Computed values

[GAM] BeSb2 (space group P21/c), at 5 GPa: theoretical minimum direct energy gap = 0.719 eV
[r2SCAN+D3(BJ)-ATM] Sc₆P₂SbAs₃ (space group Cm) (remark: doubtful: it includes the strain energy of another functional's geometry): ΔH_f = -1.6 eV per atom
[HSEsol] NbMoCr₃C₂ (space group Cm), uniaxially strained by +2% along [001], zero transverse strain: theoretical electronic band gap = 0.0 eV
[r²SCAN] MoIrSi (space group P-62m): density of states N(E) averaged over approximately E_F ± 0.2 eV = 0.825 states/eV per atom
[LDA] Pt3Ag5 (space group P4/mmm): theoretical electronic band gap = 0.0 eV
[MN12-SX] Hf₂NbSe₂Te₄ (space group P3m1), under biaxial strain of +1.5% in the (0001) plane: theoretical electronic band gap = 0.0 eV
[LAK] CoPd₂NiSi₄ (space group Pm): density of states N(E) averaged over approximately E_F ± 0.4 eV = 0.264 states/eV per atom
[r2SCAN+SOC] ZrHf₄Co (space group P4/mmm): theoretical electronic band gap = 0.0 eV
[MS-B86bl] FeCoPd₆ (space group P4/mmm), under biaxial strain of -2.25% in the (001) plane, other dimensions fixed: density of states N(E) averaged over approximately E_F ± 0.2 eV = 0.760 states/eV per atom, spin polarisation in the vicinity of the Fermi level = -31.41 %, largest atomic spin magnetic moment = 3.338 μB
[rev-vdW-DF2] HfZrSeO5 (space group Pm): theoretical electronic band gap = 0.8 eV
[Stillinger-Weber (force field)] ordered Hg₀.₅Cd₀.₅S₀.₅Te₀.₂₅Se₀.₂₅ (space group P1): bulk modulus B_0 = 55 GPa
[LAK] ZnAs2 (space group Pna21) (remark: doubtful: it includes the strain energy of another functional's geometry): ΔH_f = -0.3 eV per atom [expt.: ZnAs2 (P21/c): formation enthalpy -7.6 kcal/mol, or -0.11 eV/atom (298 K)]